TiZrPb$_2$O$_6$ in R3m, rhombohedral, As at the O position, site 9b at 0.18 0.82 0.8
functional: DD-RSH-CAM
remark: further charges may be stable
(-1/+3) transition level above the valence band: 2.50 eV
(-1/+3) transition level below the conduction band: 1.86 eV

C$_8$H$_7$KO$_2$S in P2$_1$/c, monoclinic, vacant O site
functional: DD-RSH-CAM
(+1/+2) double donor level above the valence band: 1.25 eV
(+1/+2) double donor level below the conduction band: 4.80 eV
(0/+1) donor level above the valence band: 2.88 eV
(0/+1) donor level below the conduction band: 3.17 eV
(-1/0) acceptor level above the valence band: 4.69 eV
(-1/0) acceptor level below the conduction band: 1.36 eV

Rh$_2$ZnSe$_4$ in Fd$\bar{3}$m, cubic, interstitial H atom
functional: r²SCAN with HSE06 band edges
remark: further charges may be stable
(-1/+1) transition level above the valence band: 0.95 eV
(-1/+1) transition level below the conduction band: 0.38 eV

bixbyite Sc$_2$O$_3$, pair made of a vacant Sc site and an interstitial H atom
functional: DFT (r2SCAN)
remark: the host may rearrange around v_Sc–H_i(+1)
(0/+1) donor level above the valence band: 0.70 eV

Ba3In2O6 in I4/mmm, Ba on In's site
functional: hybrid DFT (HSE06)
(-1/+1) transition level above the valence band: 0.82 eV
(-1/+1) transition level below the conduction band: 1.27 eV

cristobalite-type BPO$_4$, Si at the B position
functional: r²SCAN with HSE06 band edges
(-1/+1) transition level above the valence band: 6.59 eV
(-1/+1) transition level below the conduction band: 2.92 eV
(-2/-1) double acceptor level above the valence band: 8.32 eV
(-2/-1) double acceptor level below the conduction band: 1.19 eV
(-3/-2) triple acceptor level above the valence band: 9.04 eV
(-3/-2) triple acceptor level below the conduction band: 0.47 eV

Pd$_2$La$_2$O$_5$ in P4$_2$/m, tetragonal, interstitial H atom
functional: hybrid DFT (HSE06)
(0/+1) donor level above the valence band: 2.35 eV
(0/+1) donor level below the conduction band: 0.52 eV
(-1/0) acceptor level above the valence band: 2.42 eV
(-1/0) acceptor level below the conduction band: 0.46 eV

wurtzite AlSb in P63mc, N on Sb's site
functional: r²SCAN+rVV10 with HSE06 band edges
(-1/0) acceptor level above the valence band: 1.26 eV
(-1/0) acceptor level below the conduction band: 0.38 eV
(-2/-1) double acceptor level above the valence band: 1.58 eV
(-2/-1) double acceptor level below the conduction band: 0.06 eV

Rb$_2$OHBr in P2$_1$/m, monoclinic, vacant Rb site, site 2e at 0.21 0.25 0.38
functional: r²SCAN+rVV10 with HSE06 band edges
remark: further charges may be stable
(-1/0) acceptor level above the valence band: 1.96 eV
(-1/0) acceptor level below the conduction band: 3.09 eV

ZnTe in P6$_3$mc, hexagonal, Cu at the Zn position, site 2b at 1/3 2/3 0.12
functional: hybrid DFT (HSE06)
remark: further charges may be stable
(-1/0) acceptor level above the valence band: 0.30 eV
(-1/0) acceptor level below the conduction band: 2.02 eV
measured: ZnTe (F-43m): defect level above the valence band = 148 meV, or 0.148 eV (for Cu, acceptor), defect level above the valence band = 0.15 eV (for Cu, acceptor, Zn site)

GeSb4S7 in P21/m, Sb on Ge's site
functional: r²SCAN+rVV10 with HSE06 band edges
(-1/+1) transition level above the valence band: 1.46 eV
(-1/+1) transition level below the conduction band: 0.17 eV

Al$_2$SiTe in I$\bar{4}$2d, tetragonal, N at the Si position
functional: r²SCAN+rVV10 with HSE06 band edges
remark: further charges may be stable
(-1/+1) transition level above the valence band: 1.28 eV
(-1/+1) transition level below the conduction band: 0.30 eV

Cd3Se2S in Cc, F on Se's site, site 4a at 0.38 0.25 0.63
functional: hybrid DFT (HSE06)
(0/+1) donor level above the valence band: 1.67 eV
(0/+1) donor level below the conduction band: 0.02 eV

Ir$_2$Ga$_4$In$_{12}$O$_{15}$ in Pnn2, orthorhombic, vacant O site, site 4c at 0.2 0.56 0.23
functional: r²SCAN with HSE06 band edges
remark: By its imaginary polar vibration the perfect crystal would distort at 0 K, and these numbers are for the undistorted form
(0/+2) transition level above the valence band: 1.45 eV
(0/+2) transition level below the conduction band: 0.94 eV

MgMoO4·H2O in P-1, Li on Mg's site
functional: r²SCAN with HSE06 band edges
(-1/0) acceptor level above the valence band: 1.97 eV
(-1/0) acceptor level below the conduction band: 3.72 eV

1T-ZrS$_2$, interstitial H atom
functional: r²SCAN+rVV10 with HSE06 band edges
remark: further charges may be stable
(-1/+1) transition level above the valence band: 1.62 eV
(-1/+1) transition level below the conduction band: 0.05 eV

Ta$_3$BiO$_9$ in P2$_1$/m, monoclinic, vacant Bi site
functional: hybrid DFT (HSE06)
remark: By its imaginary polar vibration the perfect crystal would distort at 0 K, and these numbers are for the undistorted form
(-3/+1) transition level above the valence band: 0.95 eV
(-3/+1) transition level below the conduction band: 3.30 eV

GaNbO4 in C2/m, interstitial O
functional: r²SCAN with HSE06 band edges
(+1/+2) double donor level above the valence band: 0.91 eV
(+1/+2) double donor level below the conduction band: 4.21 eV
(0/+1) donor level above the valence band: 1.82 eV
(0/+1) donor level below the conduction band: 3.30 eV
(-2/0) transition level above the valence band: 2.87 eV
(-2/0) transition level below the conduction band: 2.25 eV

Be$_2$SrN$_2$ in I4/mcm, tetragonal, interstitial H atom
functional: DD-RSH-CAM
(-1/+1) transition level above the valence band: 2.86 eV
(-1/+1) transition level below the conduction band: 0.98 eV

ZnErCsSe$_3$ in Cmcm, orthorhombic, Li at the Zn position
functional: hybrid DFT (HSE06)
remark: further charges may be stable; 4f levels left out
(-1/+1) transition level above the valence band: 0.19 eV
(-1/+1) transition level below the conduction band: 2.85 eV

enargite-type Cu$_3$PS$_4$, Zn at the Cu position, site 2a at 0 0.15 0
functional: DD-RSH-CAM
remark: further charges may be stable
(-1/+1) transition level above the valence band: 2.30 eV
(-1/+1) transition level below the conduction band: 0.29 eV

AgGaTe2 in I-42d, interstitial Ag
functional: hybrid DFT (HSE06)
(0/+1) donor level above the valence band: 1.27 eV
(0/+1) donor level below the conduction band: 0.00 eV

Li$_3$BS$_3$ in Pnma, orthorhombic, interstitial H atom
functional: hybrid DFT (HSE06)
(-1/+1) transition level above the valence band: 1.90 eV
(-1/+1) transition level below the conduction band: 2.24 eV

AlInN$_2$ in Pmc2$_1$, orthorhombic, Mg at the Al position
functional: hybrid DFT (HSE06)
remark: further charges may be stable
(-1/0) acceptor level above the valence band: 0.33 eV
(-1/0) acceptor level below the conduction band: 2.17 eV

SnGeTe$_2$ in R3m, rhombohedral, Te self-interstitial
functional: r²SCAN+rVV10 with HSE06 band edges
remark: further charges may be stable
(-1/0) acceptor level above the valence band: 0.01 eV
(-1/0) acceptor level below the conduction band: 0.27 eV
(-2/-1) double acceptor level above the valence band: 0.03 eV
(-2/-1) double acceptor level below the conduction band: 0.25 eV

AcCl$_3$ in P6$_3$/m, hexagonal, interstitial Cu atom
functional: hybrid DFT (HSE06)
remark: further charges may be stable
(+1/+2) double donor level above the valence band: 1.14 eV
(+1/+2) double donor level below the conduction band: 5.23 eV
(-1/+1) transition level above the valence band: 5.57 eV
(-1/+1) transition level below the conduction band: 0.80 eV

Zn$_2$BaSi$_2$O$_7$ in Cmcm, orthorhombic, vacant Si site
functional: hybrid DFT (HSE06)
(-4/-2) transition level above the valence band: 3.86 eV
(-4/-2) transition level below the conduction band: 1.41 eV

rock-salt PbTe in Fm$\bar{3}$m, cubic, Li at the Pb position
functional: r²SCAN+rVV10 with HSE06 band edges
(-1/0) acceptor level above the valence band: 0.00 eV
(-1/0) acceptor level below the conduction band: 1.15 eV

CaB4O7 in Pmn21, interstitial H
functional: hybrid DFT (HSE06)
(-1/+1) transition level above the valence band: 4.88 eV
(-1/+1) transition level below the conduction band: 3.71 eV

BaSr2O3 in Immm, La on Ba's site
functional: r²SCAN with HSE06 band edges
(0/+1) donor level above the valence band: 3.92 eV
(0/+1) donor level below the conduction band: 0.01 eV

perovskite ZrCaS$_3$ in Pnma, orthorhombic, Zr-on-Ca antisite
functional: hybrid DFT (HSE06)
remark: further charges may be stable
(+1/+2) double donor level above the valence band: 1.97 eV
(+1/+2) double donor level below the conduction band: 0.06 eV

Ti$_4$ZrPb$_5$O$_{15}$ in Cmm2, orthorhombic, Bi at the Pb position, site 4e at 0 0.2 -0.01
functional: r²SCAN with HSE06 band edges
remark: further charges may be stable
(0/+1) donor level above the valence band: 3.00 eV
(0/+1) donor level below the conduction band: 0.21 eV